According to DFT-PBEsol, Cu segregated at the fcc Rh Σ5 (310)[001] symmetric tilt GB (solute concentration per unit boundary area: 1.09 nm⁻²) (remark: the same calculation in r2SCAN missed its lab check) has a segregation energy at the most favorable segregation site, referenced to the lowest-energy bulk Rh site (negative means segregation is favorable) of -0.21 eV.